Simulation summary

Task: estimate the r²SCAN with HSE06 band edges result for a F_O center in ordered Hf₀.₅Zr₀.₅O₂ (P2₁) (ordered alloy, substitution at a 2a site surrounded by 2 zirconium, 1 hafnium and 1 oxygen atoms, on average 2.21 Å away) (remark: this method missed its lab check).
Answer: most positive stable charge 1 e and lower limit of the stable charge states -1 e

Q: What does r²SCAN ΔSCF on r²SCAN+rVV10 geometries give for a C atom (in C9H17HfN2; bonded to 3 H and N; one of 4 alike) of the adsorbed product of the step N-H* + HfCp(NMe2)3 → N-Hf(C5H5)(NMe2)2* + HNMe2 on (0001) face of beta-Si₃N₄ bearing 6.0 NH₂ and 6.0 NH species per square nanometre (areal coverage of 0.67 per square nanometer) (remark: not checked against measurements; the product may have lower forms)?
A: The C 1s core-level shift relative to C bonded to 3 H and one N in gas-phase CpHf(NMe2)3 is -0.97 eV, the C 1s XPS binding energy shift due to initial-state effects, relative to C attached to 3 H and N in HfCp(NMe2)3 precursor vapor is -0.21 eV and the core-hole screening contribution to the C 1s BE shift (referenced to C with 3 H and one N as bonded neighbors in HfCp(NMe2)3 vapor) is -0.76 eV.

Task: estimate the optB88-vdW//rev-vdW-DF2 result for HCO adsorbed on Al-terminated Al3Ti(110) (remark: the same calculation in rev-vdW-DF2 missed its lab check).
Answer: formation energy E_f with respect to gaseous CH₄, H₂O and H₂ 1.23 eV

Task: estimate the r²SCAN+rVV10 on rev-vdW-DF2 geometries result for an ordered monolayer of the carboxylic acid C13H26O2 (R-COOH → RCOO* + ½ H2, R = dodecyl) on pristine Ru(0001) (coverage 5.29 molecules nm⁻², 1 per surface cell) (remark: this kind of calculation missed its lab check; such changes were mostly too negative).
Answer: work function shift ΔΦ on coating -1.91 eV

Q: What does ωB97X-D3(BJ) give for gaseous AlOF2⁺ (triplet, cation of: difluorooxoaluminium)?
A: The harmonic wave number ν̃ of vibration 1 of 6 in order of increasing energy is 117 cm-1, the harmonic wave number ν̃ of vibration 2 of 6 in order of increasing energy is 201 cm-1, the harmonic wave number ν̃ of vibration 3 of 6 in order of increasing energy is 203 cm-1, the harmonic wave number ν̃ of vibration 4 of 6 in order of increasing energy is 404 cm-1, the harmonic wave number ν̃ of vibration 5 of 6 in order of increasing energy is 771 cm-1 and the harmonic wave number ν̃ of vibration 6 of 6 in order of increasing energy is 1120 cm-1.

Task: estimate the HSE06 (relaxed in HSE06) result for oxygen vacancy in 1:1:4 amorphous In-Ga-Zn oxide (In:Ga:Zn cation ratio) (realization no. 5 of the 156-atom cell) (remark: a learned potential made the glass; not checked against measurements; corrected for the glass's own relaxation).
Answer: migration energy for long-range transport measured from the global-minimum site, charge state +2 1.38 eV

Task: estimate the RPBE//rev-vdW-DF2 result for the surface reaction Al(CH₃)₃Br_ads → Al(CH₃)₂Br_ads + CH₃_ads over Mo(321) (remark: the saddle is mainly another motion than the bond's breaking).
Answer: energy barrier for the surface reaction from the adsorbed initial state 0.22 eV

Q: What does HSE06 on r²SCAN geometries give for an O atom (neighbours Ga at 1.82 Å (which has 4 O), Ga at 1.84 Å (3 O), Zn at 2.03 Å (4 O); 3.14 Å from the defect) at an O vacancy holding one H (charge 0; as H on metal; the missing O was bonded to 3 Ga; nearest metals Ga at 1.6 Å, Ga at 1.9 Å, Ga at 2.1 Å, Ga at 3.6 Å and Ga at 3.6 Å) in non-crystalline Ga-Zn oxide of metal composition Ga:Zn = 2:1 (remark: a learned potential made the glass; this form is never the stable one in HSE06)?
A: The s contribution to the local spin moment in the PAW sphere is 0.003 electrons and the l = 1 projected spin population in the atom's PAW augmentation sphere is 0.044 electrons.